Calculated properties

## Sc4AuGa3 in P4/mmm, #123, (1 1 2)-oriented surface
r²SCAN+rVV10 results
surface energy: 1.52 J/m2

## Y6MnTe2 in P-62m
r2SCAN results
energy of formation: -0.71 eV/atom